Si-O scission by HF(aq) + H3O⁺(aq) in Si(OH)3-OGa(OH)2(H2O) (Ga silicate cluster), 3 extra explicit H2O, [preassociated etchant] = 1 M, associative mechanism; ωB97M-V/SMD//B3LYP-D4 (remark: this method missed its lab check; includes the metal's uptake of water; the metal may hold too few waters; forms with a further bridge, which can be much lower, were left out); relative Gibbs energy of intermediate 3 (adduct, 25 °C, separated reactants = 0) -22.5 kJ mol⁻¹; Gibbs free energy of the fourth transition state (H transfer) relative to the separated reactants at 25 °C -12.3 kJ mol⁻¹; Gibbs free energy of the fourth intermediate (adduct) relative to the separated reactants at 25 °C -47.6 kJ mol⁻¹; relative free energy ΔG of the Si–O bond-breaking transition state TS5 at 25 °C (separated reactants taken as zero) -19.0 kJ mol⁻¹; relative Gibbs energy of the post-reaction complex (25 °C, separated reactants as zero) -42.7 kJ mol⁻¹
Ta5N6 in P63/mcm, F trapped at a vacancy of N, F next to 4 Ta and 4 N, including the vacancy's formation, F taken from HF with release of H2, removed N referred to the pure element; PBEsol on rescaled r2SCAN geometries (remark: not checked against measurements; the real crystal is probably full of vacancies, unlike this ideal one); dissolution energy neglecting zero-point vibrations 2.80 eV; ΔE_sol (with r2SCAN ZPE correction) 2.74 eV